DFT results

At the r2SCAN+D3(BJ) level, monoclinic TiW3S4Te4 (Pm) shows a ⟨d⟩ from the Ti site to its 2 NNs of 2.337 Å.